First-principles data

Task: estimate the ωB97M-V/C-PCM//B3LYP-D4 result for the Si-N bond-breaking reaction in wet etching of silicon nitride (modeled as a Si(NH2)F2-NHSiH3 cluster) by aqueous OH⁻ with N(CH3)4⁺ (extra explicit H2O: 3, etchant: 1 mol/L, preassociated, mechanism: associative) (remark: this method missed its lab check; ωB97M-V's Si-N barriers are far below those from measured etch rates).
Answer: ΔG‡(25 °C, largest rise from reactants or any earlier minimum) 70.1 kJ mol⁻¹ and log₁₀(k_TST/s⁻¹) per bond (25 °C, [preassociated etchant] = 1 M) 0.5